Computed values

crystal  symmetry  functional  remark  formation energy [eV/atom]  observed
monoclinic HfS6SnV  Cm  PET-OMat-S+D3(BJ) (machine-learned potential)  -  -0.99  -
cubic CuMn2S4  Fd-3m  LDA  doubtful: it includes the strain energy of another functional's geometry  -0.67  -
tetragonal AuRh2Zr2  P4/mbm  PET-OMAD-S (machine-learned potential)  -  -0.75  -
orthorhombic CoRhRu6Sc8  Cmmm  SOGGA  doubtful: it includes the strain energy of another functional's geometry  -0.49  -
orthorhombic BiO4Se2Y3  Amm2  r2SCAN  -  -2.80  -
hexagonal Ga3Hf3NiRh2  P-62m  HSE06  doubtful: it includes the strain energy of another functional's geometry  -0.91  -
tetragonal ordered Mg0.6Hg0.4Se  I-4m2  PBEsol  -  -0.80  -
tetragonal Rh2ScSi2  I4/mmm  HSE06  doubtful: it includes the strain energy of another functional's geometry  -1.24  -
rhombohedral ordered In0.75Al0.25As0.5Sb0.5  R3m  HSE06  -  -0.27  -
hexagonal CaCuSb  P63/mmc  r2SCAN+SOC  -  -0.79  -
U2O2Cl5  Cmmm  r2SCAN  -  -2.54  U2O2Cl5 (phase not stated): formation enthalpy -2197.4 kJ/mol (single crystal, 298.15 K, solution calorimetry)
Mg3ZnS3Te  Pm  PBEsol  -  -1.13  -
tetragonal Cu10InSnZn8  I4/mmm  LDA  doubtful: it includes the strain energy of another functional's geometry  -0.03  -
tetragonal Al10HfNi2Sc  I4/mmm  r2SCAN  -  -0.49  -
tetragonal Al4Ni3Ru  P4/mmm  PET-OMat-S (machine-learned potential)  -  -0.66  -
monoclinic Al2Ca3Ge4  C2/m  r2SCAN  -  -0.57  -